DFT results

r²SCAN predicts that In3AlN4 [P3m1] has a theoretical density of 6.22 g cm⁻³ and a cohesive energy Ec of 4.12 eV atom⁻¹.
r²SCAN gives CaEr3Co7Si7 [P4/nmm] a B0 of 98 GPa.
r2SCAN+U predicts that FeSbO3 [R-3] has a highest magnetic moment on any atom of 4.01 Bohr magnetons, a net magnetization of 0.00 T and a FM stabilisation energy against the most favourable competing order of -10 meV per magnetic atom.
r²SCAN predicts that Th2FeIr5B2 [P4/mbm] has a B0 of 212 GPa.
r²SCAN gives Ti2CuHg [P4mm] a ΔHf of -0.12 eV atom⁻¹.
r²SCAN gives Cu2ZnSiTe2Se2 [C2] a ΔHf of -0.34 eV atom⁻¹.
r²SCAN predicts that Ti18Mo6N23 [Pmmm] has a ΔHf of -1.57 eV atom⁻¹.
r²SCAN predicts that Y7Ir6 [R-3m] has a net magnetization of 0.00 μB per atom.
r²SCAN gives AlRhF6 [R32] a cell volume per atom of 11.1 A^3/atom.
r²SCAN gives a (11-22)-oriented ScNi3Cu2 surface [P63mc] (no spin) a surface energy σ of 1.99 J m-2.
r2SCAN+rVV10 predicts that a (3 1 1)-oriented Tl2CS3 surface [C2/c] has a surface energy σ of 0.32 J m-2.
r²SCAN gives MgRhSn2 [Cmcm] a shear modulus μ of 40 GPa and a Young's modulus of elasticity of 106 GPa.